Computed values

When the UCoGa(11$\bar{2}$0) surface in P$\bar{6}$2m, No. 189 is calculated with r²SCAN, the surface energy is 1.68 J/m2. When the HfNb$_{3}$(011) surface in Immm, No. 71 is calculated with r²SCAN, the surface energy is 2.15 J/m2. When the AgCdInS$_{3}$(110) surface in I$\bar{4}$2d, No. 122 is calculated with r²SCAN+rVV10, the surface energy is 0.57 J/m2. We ran r²SCAN+rVV10 on the ordered ZnSnAs$_{1.5}$P$_{0.5}$(40$\bar{1}$) surface in C2, No. 5 (remark: may be polar) and found that its surface energy is 0.93 J/m2. When the YPdCu(013) surface in Pmma, No. 51 is calculated with r²SCAN, the surface energy is 1.24 J/m2. We ran r²SCAN on the TaPd$_{2}$(015) surface in Immm, No. 71 and found that its surface energy is 2.32 J/m2. We ran r²SCAN on the CuCd$_{8}$In$_{15}$Br$_{32}$(22$\bar{1}$) surface in Cm, No. 8 and found that its surface energy is 0.13 J/m2. When the (211) surface of cubic Laves phase SrPd2 in Fd-3m is calculated with r²SCAN, the surface energy is 1.09 J/m2. When the ordered Mg$_{0.75}$Zn$_{0.25}$S(210) surface in Pmn2$_{1}$, No. 31 is calculated with r²SCAN+rVV10, the surface energy is 0.69 J/m2. When the (010) surface of Ta2Si in Fddd is calculated with r²SCAN, the surface energy is 2.61 J/m2. When the Cs$_{2}$AsCl$_{5}$(213) surface in I4mm, No. 107 is calculated with r²SCAN+rVV10, the surface energy is 0.18 J/m2. We ran r²SCAN on the Pd$_{5}$InP(113) surface in P4/mmm, No. 123 and found that its surface energy is 1.49 J/m2. When the Li$_{3}$LaPd$_{2}$(0001) surface in P6/mmm, No. 191 is calculated with r²SCAN, the surface energy is 0.75 J/m2. We ran r²SCAN+rVV10 on the Y$_{3}$ZrO$_{6}$(10$\bar{1}$1) surface in R$\bar{3}$, No. 148 (remark: may be polar) and found that its surface energy is 1.34 J/m2. We ran r²SCAN on the L12 LuAl$_{3}$(111) surface in Pm$\bar{3}$m, No. 221 and found that its surface energy is 1.38 J/m2. When the ScNb$_{31}$N$_{32}$(100) surface in Pm$\bar{3}$m, No. 221 is calculated with GGA-PBEsol, the surface energy is 1.27 J/m2. When the ordered Hf$_{0.5}$Ti$_{0.5}$O$_{2}$(011) surface in P2$_{1}$2$_{1}$2, No. 18 is calculated with r²SCAN+rVV10 (remark: perhaps lowered by a distortion), the surface energy is 1.48 J/m2. When the Tl$_{2}$ZrTe$_{3}$(001) surface in P2$_{1}$/m, No. 11 is calculated with r²SCAN, the surface energy is 0.12 J/m2. We ran r²SCAN on the FeSi$_{2}$(331) surface in Fm$\bar{3}$m, No. 225 (remark: perhaps lowered by a distortion) and found that its surface energy is 1.61 J/m2. When the CaHfIr$_{2}$(111) surface in Fm$\bar{3}$m, No. 225 is calculated with r²SCAN, the surface energy is 1.76 J/m2. When the (10-1) surface of SmSb3Se6 in P21/m is calculated with r²SCAN+rVV10, the surface energy is 0.26 J/m2. When the BaLa$_{2}$Te$_{4}$(101) surface in Pnma, No. 62 is calculated with r²SCAN, the surface energy is 0.49 J/m2. When the La$_{3}$IrSn(001) surface in Pnma, No. 62 is calculated with r²SCAN, the surface energy is 0.77 J/m2. When the V$_{8}$NH$_{2}$(100) surface in C2/m, No. 12 is calculated with r²SCAN, the surface energy is 2.58 J/m2.